Within r²SCAN on HSE06 geometries, Cl on O's site next to Y on Zr's site in monoclinic ZrO2 (P21/c) (charge -1, spin 1/2, on the O site with 3 Zr at a mean 2.09 Å, about C1 symmetry, nucleus: Cl with 2 Zr at 2.44 to 2.46 Å, 3 O at 2.62 to 2.75 Å and 1 Y at 2.67 Å, part of the defect, 2.46 Å from the atom with the most spin) (remark: the isotropic part lacks core polarization; in a test radical the isotropic part was over 25% off the all-electron value) is found to have a ³⁵Cl isotropic HFCC of -1.54 MHz and an anisotropic ³⁵Cl hyperfine parameter b (A∥ = a + 2b) of -0.24 MHz.